Calculated properties

intermetallic CoNiAl2(100) in Pmma, orthorhombic, film 4.0 angstroms in thickness / GGA-PBEsol / work function: 4.77 eV
YCu in Pm-3m, (110) surface, 12.1 Å film / GGA-PBE / work function: 3.24 eV
NiFe in C2/m, (100) surface, 12.3 Å film / GGA-PBE / work function: 4.87 eV
Li3Al2 in R-3m, (0001) surface, 14.0 Å film / optB88-vdW / work function: 4.40 eV
iron cobalt oxide (FeCoO4) in P2/m, monoclinic, nanosheet, thickness 1 layer / optB88-vdW / work function: 7.73 eV
intermetallic In2Bi(11-20) in P63/mmc, hexagonal, film 10.8 angstroms in thickness / GGA-PBE / work function: 3.97 eV
HfTe2 in P-3m1, sheet, 2 layers / r²SCAN / work function: 4.84 eV
magnesium copper arsenide (MgCuAs) in P4/nmm, tetragonal, (001) slab, film 12.5 angstroms in thickness / GGA-PBEsol / work function: 3.26 eV
cobalt nickel germanide (CoNiGe2) in Pmc21, orthorhombic, (010) slab, film 11.9 angstroms in thickness / GGA-PBEsol / work function: 4.47 eV
Sb2SeTe2, P substituting for Se (6-fold site) in a sheet, 1 in 4 / DFT-LDA (remark: doubtful) / work function: 5.26 eV
B11 CuTi(001), film 5.8 angstroms in thickness / GGA-PBEsol / work function: 4.24 eV
face-centered cubic gold(111), film 14.1 angstroms in thickness / r²SCAN / work function: 5.19 eV; vs lab value: work function = 5.31 eV (fcc, (111) face)
tungsten(IV) telluride (WTe2), Br at the Te position (site 1 of 2) in a sheet, Br doping level: 6.25% / GGA-PBE / work function: 4.27 eV
Mo2N in R-3m, (11-20) surface, 5.8 Å film / GGA-PBE / work function: 4.05 eV; vs lab value: Mo2N (phase not stated): work function = 5.33 eV
zinc thioindate (ZnIn2S4), nanosheet, at an in-plane biaxial strain of +1.2% / PBE+rVV10L (remark: doubtful) / work function: 4.45 eV
Ti2CTe2 in I4/mmm, tetragonal, nanosheet, 3-layer slab / rev-vdW-DF2 / work function: 4.74 eV
intermetallic NiCu6(100) in C2/m, monoclinic, film 12.6 angstroms in thickness / MS2 / work function: 4.68 eV
moly disilicide (MoSi2), (001) thin film, approximately 8 Å thick / GGA-PBEsol / work function: 4.46 eV
intermetallic W4Mo(0001) in R-3m, rhombohedral, film 4.6 angstroms in thickness / GGA-PBEsol / work function: 4.04 eV
titanium vanadium silicide (TiVSi4) in F222, orthorhombic, (110) slab, film 8.1 angstroms in thickness / GGA-PBE / work function: 4.13 eV
intermetallic AgNiIn(100) in I4mm, tetragonal, film 4.7 angstroms in thickness / r²SCAN / work function: 4.30 eV
elemental antimony (Sb), (10-11) thin film, thickness of about 11 Å, with substitution of the outermost Sb by Bi / GGA-PBE (remark: doubtful: a label or description may not fit the structure that was computed) / work function: 4.01 eV
W in Im-3m, (111) surface, 10.1 Å film / AM05 / work function: 4.18 eV; vs lab value: work function = 4.38 eV ((111) face, thermionic)
intermetallic Hf4PtCd(100) in C2/m, monoclinic, film 5.6 angstroms in thickness / r²SCAN / work function: 3.90 eV